First-principles data

rhombohedral germanium(II) selenide, (0001) plane strained biaxially by -1% by PET-MAD-S 1.6 (machine-learned potential) (remark: doubtful: it relaxed to a cell whose proportions differ from the given one's by over 8%) => energy relative to the unstrained cell 0.525 meV/atom, mean in-plane stress, positive in tension -0.409 GPa
K2Mn2Sn2O7 (#162) by r²SCAN => largest spin moment on one atom 4.520 μB